DFT results

formula, symmetry, system, method, E_f [eV]
As₂OS₂, No. 1, "neutral As self-interstitial, 30-site supercell, all Δμ = 0 relative to the elemental phases", r2SCAN+D3(BJ), 1.93
Sn₁₂ScLa₃, No. 123, "neutral N interstitial, 32-site supercell, all Δμ = 0 relative to the elemental phases", PET-OMAD-S (machine-learned potential), 0.09